Simulation summary

| Crystal | Space group | System | Functional | Remark | Result | observed |
|---|---|---|---|---|---|---|
| SnHfBr6 | #12 | - | r2SCAN+D3(BJ) | - | bulk modulus K 18 GPa | - |
| MgVO2 | #12 | - | Hartree-Fock | - | net magnetic moment μ 0.00 Bohr magnetons per atom | - |
| Ni3SbI3 | #6 | lattice fixed to that of Zn3SbI3 | HSE06 | doubtful | maximum atom-resolved spin moment 1.439 μB | - |
| yuanjiangite (AuSn) | - | -2% biaxial strain parallel to (0001) | r2SCAN | - | a-axis lattice constant 4.273 Å; lattice constant c 5.679 Å; ρ_calc 11.67 g/cm^3; mean nearest-neighbor separation 2.843 Å; minimum distance from Au to its nearest neighbors 2.840 Å; out-of-plane strain ε_⊥ for the (0001) orientation 1.652 % | unstrained AuSn (hexagonal, P63/mmc): a = 4.328, c = 5.523 Å; unstrained AuSn (δ, P63/mmc): density 11700 kg/m³ |
| RuMo3 | #11 | at a pressure of 6 GPa | rev-vdW-DF2 | - | DOS near E_F (about ±0.2 eV) 0.938 states/eV per atom | - |
| φ-AgIn2 | - | - | r2SCAN | - | DOS near E_F (about ±0.2 eV) 0.388 states/eV per atom | - |
| MoFeB2 | #62 | - | SevenNet-l3i5 (machine-learned potential) | - | bulk modulus K 181 GPa | - |
| YTiAu6 | #1 | P1 chemical order, 67% hetero-pairs | PET-OMat-S (machine-learned potential) | - | Hill shear modulus 34.73 GPa; modulus of elasticity (Hill average) 94.79 GPa; highest zone-center phonon frequency of the computed cell 197.2 cm⁻¹; energy relative to the Pmm2 ordering 7.375 meV atom⁻¹; Poisson's ratio from the Hill-averaged bulk and shear moduli 0.365; longitudinal wave speed c_L in a polycrystal 3.337 km s⁻¹ | - |
| Li2TaBiO6 | #146 | - | r2SCAN | - | orientationally averaged effective hole mass (harmonic average) 2.148 m₀; median photon energy of the optical transitions 6.285 eV | - |
| Ba3Sc4O9 | #148 | -1% biaxial strain parallel to (0001) | PBEsol | - | volume per atom 14.0 Å3/atom | - |
| PuAl | #123 | - | PBEsol+SOC | - | DOS near E_F (about ±0.4 eV) 1.935 states/eV per atom; maximum atom-resolved spin moment 4.591 μB; maximum on-site orbital magnetic moment (absolute value) 1.706 μB | - |
| C10H8N2S2 | #14 | - | rVV10 | - | ΔH_f -0.08 eV atom⁻¹ | - |
| Co2Ni2CuAl5 | P2/m | - | r2SCAN+rVV10 | doubtful: it includes the strain energy of another functional's geometry | ΔH_f -0.54 eV atom⁻¹ | - |
| Ni3In2Bi | P6/mmm | +2.25% biaxial strain in the (0001) plane, other dimensions held | PBEsol | - | DOS near E_F (about ±0.2 eV) 0.743 states/eV per atom; E(ε) − E(0) 13.82 meV atom⁻¹; average in-plane normal stress (+ tensile, − compressive) 5.562 GPa | - |
| AgInSn | #12 | uniaxial strain ε = +2% along [001] | r2SCAN | - | volume per atom 24.9 Å3/atom | - |
| FeCoPCl | #25 | - | r2SCAN+rVV10 | - | DOS near E_F (about ±0.2 eV) 0.616 states/eV per atom; average electron speed at the Fermi level 2.449 10⁵ m/s | - |